Simulation summary

formula; case; theory; remark; result
clean Si(111)-(2×2) with adatoms; "reaction GeH3CH3(g) → GeH2CH3* + H* (dissociative adsorption; GeH2CH3 goes to the Si rest atom and H to the Si adatom) at an adatom and the nearest rest atom (bare Si and bare Si), surface cell area 1.54 nm²"; RPBE//r2SCAN+rVV10; not checked against measurements; "adsorption energy before reaction (negative if bound) 0.13 eV; reaction energy (from the separated reactants to the product) -1.41 eV"
α-cristobalite SiO2(101) terminated by 4.9 non-geminal single silanol groups per nm²; "reaction O-GaEt2* + OH → O-GaEt(OH)* + Et (ligand's substitution by a radical; following O-H* + GaEt3 → O-GaEt2* + C2H6; the grafted Ga is bonded to one O and one OH of the surface), surface cell area 1.63 nm²"; ωB97M-V//r2SCAN+rVV10; "not checked against measurements; an electron probably moves on adsorption; the surface has already gained unpaired spins"; adsorption energy before reaction (negative if bound) -1.96 eV